First-principles data

| crystal | system | method | remark | result |
|---|---|---|---|---|
| the gas-phase reaction SiHBr3 → SiBr3 + H | - | CCSD(T)//PBE0-D3(BJ) | - | bond dissociation enthalpy at 298 K 372.8 kJ mol⁻¹ |
| gas-phase reaction InCl3(py) → InCl3 + pyridine | py: pyridine | ωB97M-V//PBE0-D3(BJ) | this method missed its lab check | bond dissociation enthalpy at 298 K 135.9 kJ mol⁻¹; ΔG (298 K, 1 bar) 91 kJ mol⁻¹; ΔG (500 K, 1 bar) 57 kJ mol⁻¹; ΔG (700 K, 1 bar) 25 kJ mol⁻¹ |
| the gas-phase reaction ZnMeF → ZnMe + F | - | ωB97M-V//PBE0-D3(BJ) | - | bond dissociation enthalpy at 298 K 537.2 kJ mol⁻¹; ΔG (298 K, 1 bar) 497 kJ mol⁻¹; ΔG (500 K, 1 bar) 469 kJ mol⁻¹; ΔG (700 K, 1 bar) 441 kJ mol⁻¹ |
| gas-phase reaction B(NMe2) → B + NMe2 | - | r2SCAN-D4//PBE0-D3(BJ) | not checked against measurements | bond dissociation enthalpy at 298 K 485.7 kJ mol⁻¹ |
| the gas-phase reaction Ti(OMe)4(NH2Me) → Ti(OMe)4 + MeNH2 | - | r2SCAN-D4//PBE0-D3(BJ) | not checked against measurements | bond dissociation enthalpy at 298 K 56.3 kJ mol⁻¹ |
| gas-phase reaction MoCl5(thf) → MoCl5 + THF | thf: tetrahydrofuran | CCSD(T)//PBE0-D3(BJ) | - | bond dissociation enthalpy at 298 K 85.6 kJ mol⁻¹ |
| gas-phase reaction ZnMe2(CO) → ZnMe2 + CO | - | r2SCAN-D4//PBE0-D3(BJ) | not checked against measurements; a ligand is only loosely held | bond dissociation enthalpy at 298 K 2.4 kJ mol⁻¹ |
| gas-phase reaction TaCl5(CO) → TaCl5 + CO | - | r2SCAN-D4//PBE0-D3(BJ) | not checked against measurements | bond dissociation enthalpy at 298 K 42.2 kJ mol⁻¹ |
| gas-phase reaction SiCl3Br → SiCl3 + Br | - | ωB97M(2)//PBE0-D3(BJ) | - | bond dissociation enthalpy at 298 K 385.8 kJ mol⁻¹ |
| gas-phase reaction MoO2Cl2(SMe2) → MoO2Cl2 + Me2S | - | ωB97M(2)//PBE0-D3(BJ) | this method missed its lab check | bond dissociation enthalpy at 298 K 58.6 kJ mol⁻¹ |
| gas-phase reaction GaH3(PH3) → GaH3 + PH3 | - | ωB97M-V//PBE0-D3(BJ) | this method missed its lab check | bond dissociation enthalpy at 298 K 44.3 kJ mol⁻¹; ΔG (298 K, 1 bar) 8 kJ mol⁻¹; ΔG (500 K, 1 bar) -16 kJ mol⁻¹; ΔG (700 K, 1 bar) -40 kJ mol⁻¹ |
| gas-phase reaction AlCl2(NHtBu) → AlCl2 + NHtBu | - | r2SCAN-D4//PBE0-D3(BJ) | not checked against measurements | bond dissociation enthalpy at 298 K 390.4 kJ mol⁻¹ |
| the gas-phase reaction TiCp2Et2 → TiCp2Et + Et | - | r2SCAN-D4//PBE0-D3(BJ) | - | bond dissociation enthalpy at 298 K 152.1 kJ mol⁻¹ |
| gas-phase reaction ZrF(OMe)3 → ZrF(OMe)2 + OMe | - | PBE0-D3(BJ) | not checked against measurements | bond dissociation enthalpy at 298 K 455.3 kJ mol⁻¹; reaction entropy at 298 K and 1 bar 192 J/(mol K) |
| gas-phase reaction GeMe3F → GeMe3 + F | - | ωB97M(2)//PBE0-D3(BJ) | - | bond dissociation enthalpy at 298 K 562.6 kJ mol⁻¹ |
| gas-phase reaction SiH3(NC4H8) → SiH3 + NC4H8 | NC4H8: pyrrolidino | CCSD(T)//PBE0-D3(BJ) | not checked against measurements | bond dissociation enthalpy at 298 K 369.4 kJ mol⁻¹ |
| the gas-phase reaction TaF4(NHMe) → TaF4 + NHMe | - | PBE0-D3(BJ) | not checked against measurements | bond dissociation enthalpy at 298 K 372.8 kJ mol⁻¹; reaction entropy at 298 K and 1 bar 178 J/(mol K) |
| gas-phase reaction TaMeF4 → TaF4 + Me | - | ωB97M(2)//PBE0-D3(BJ) | - | bond dissociation enthalpy at 298 K 295.2 kJ mol⁻¹ |
| gas-phase reaction InMe2(SH) → InMe2 + SH | - | r2SCAN-D4//PBE0-D3(BJ) | not checked against measurements | bond dissociation enthalpy at 298 K 325.0 kJ mol⁻¹ |
| gas-phase reaction GaH2(OH) → GaH2 + OH | - | PBE0-D3(BJ) | not checked against measurements | bond dissociation enthalpy at 298 K 436.6 kJ mol⁻¹; reaction entropy at 298 K and 1 bar 146 J/(mol K) |
| gas-phase reaction AlCl2(NCO) → AlCl2 + NCO | - | ωB97M(2)//PBE0-D3(BJ) | not checked against measurements | bond dissociation enthalpy at 298 K 503.8 kJ mol⁻¹ |
| gas-phase reaction InH → In + H | - | CCSD(T)//PBE0-D3(BJ) | not checked against measurements; spin-orbit coupling is treated only roughly | bond dissociation enthalpy at 298 K 240.5 kJ mol⁻¹ |
| gas-phase reaction SiCp(NMe2)3 → Si(NMe2)3 + Cp | - | ωB97M-V//PBE0-D3(BJ) | not checked against measurements | bond dissociation enthalpy at 298 K 328.5 kJ mol⁻¹; ΔG (298 K, 1 bar) 261 kJ mol⁻¹; ΔG (500 K, 1 bar) 216 kJ mol⁻¹; ΔG (700 K, 1 bar) 172 kJ mol⁻¹ |
| the gas-phase reaction Fe(C6H6)(cod) → Fe(C6H6) + cod | cod: 1,5-cyclooctadiene | PBE0-D3(BJ) | not checked against measurements; the functionals disagree widely | bond dissociation enthalpy at 298 K 200.2 kJ mol⁻¹; reaction entropy at 298 K and 1 bar 214 J/(mol K) |